First-principles data

hexagonal RuW₃CN₃ (P6̄m2, #187) / DFT (r2SCAN) / crystal density 14.44 g/cc / mean NN distance 2.171 angstrom / cell parameter a 5.729 angstrom / c-axis length 2.859 angstrom / mean bond length between the Ru site and its 6 nearest neighbours 2.231 angstrom
tetragonal Ba₂YAgO₄ (P4/mmm, #123) / hybrid DFT (HSE06) / crystal density 5.528 g/cc / mean NN distance 2.275 angstrom / cell parameter a 4.325 angstrom / c-axis length 8.597 angstrom / mean bond length between the Y site and its 6 nearest neighbours 2.206 angstrom
monoclinic HfTaTi₄ (C2/m, #12) / DFT (r2SCAN) / crystal density 8.418 g/cc / mean NN distance 2.716 angstrom / average distance d_avg from Ta to the 14 nearest atoms 3.028 angstrom
cubic Cs₂NaLuI₆ (Fm3̄m, #225) / hybrid DFT (HSE06) / crystal density 4.420 g/cc / mean NN distance 3.263 angstrom / cell parameter a 12.26 angstrom / mean bond length between the I site and its 2 nearest neighbours 3.064 angstrom